Q: What does PET-OMat-S (machine-learned potential) give for the (10-10) surface of 2H-LiNbS2 (space group P63/mmc) (14.4 Å film)?
A: The surface energy per unit area is 1.28 J/m2.

Task: estimate the PBE+D3(BJ) result for the (100) surface plane of orthorhombic Cd2ZnS2Se (space group Imm2) (8.1 Å film).
Answer: CBM depth below vacuum 4.09 eV

Q: What does DFT-PBE give for O incorporated on the F sublattice (next to 3 Ca, 6 F and 1 Pb) in orthorhombic Ca3PbF8 (space group Cmmm) (1 in 16)?
A: The total spin magnetic moment of the cell is 1 Bohr magnetons and the largest local spin magnetic moment μ_spin is 0.484 Bohr magnetons.

Q: What does PBE+D3(BJ) give for the (0001) surface of alpha-Ga2O3 (space group R-3c) (6.8 Å film)?
A: The surface energy per unit area is 1.37 J/m2.

Task: estimate the DFT-PBE result for a neutral Pd vacancy (next to 5 Al, 6 Pd and 2 Si) in Pd4Al3Si (space group R3) (32-atom cell) (remark: doubtful).
Answer: electronic density of states near the Fermi level (within about 0.4 eV) 0.218 states/eV per atom

Task: estimate the DFT-HSE06 result for a neutral Ag-on-Re antisite in ReAg2Cl6 (space group R-3) (36-atom cell) (remark: not the ground state).
Answer: total spin magnetic moment of the cell 5.999 Bohr magnetons and largest local spin magnetic moment μ_spin 2.206 Bohr magnetons

Task: estimate the vdW-DF-C09 result for N incorporated on the C sublattice in tetragonal CsY2CAs (space group P4mm) (1 in 6) (remark: doubtful).
Answer: total spin magnetic moment of the cell 0.002 Bohr magnetons and largest local spin magnetic moment μ_spin 0.001 Bohr magnetons

Task: estimate the HSE06@PBE result for orthorhombic ordered Sn0.5Ge0.5O2 (space group Cmmm).
Answer: theoretical bandgap energy 2.76 eV

Task: estimate the DFT-PBE result for the (001) surface plane of orthorhombic HfTi2N3 (space group Immm) (13.7 Å film) (remark: doubtful: it includes the strain energy of another functional's geometry).
Answer: surface energy per unit area 2.65 J/m2

Task: estimate the DFT-r2SCAN result for the (11-20) surface of Cd2PCl (space group R3m) (4.3 Å film).
Answer: mean NN distance 2.466 Å, geometric slab thickness excluding atomic radii 3.103 Å and shortest interatomic contact 2.427 Å

Q: What does PET-OMat-S (machine-learned potential) give for the (100) surface plane of orthorhombic ordered Hf0.5Ti0.5Si (space group Pmn2_1) (5.5 Å film)?
A: The surface energy per unit area is 1.82 J/m2.

When Si0.5Ge0.5 (alloy, amorphous) is measured, the optical gap is 1.45 eV (film, hydrogenated a-Si,Ge:H, about 50 at.% Ge, glow discharge, Tauc plot).
Q: What does DFT-PBEsol give for the (11-20) surface plane of trigonal ordered Si0.5Ge0.5 (space group P3m1) (5.9 Å film, hydrogen-capped)?
A: The theoretical bandgap energy is 1.42 eV.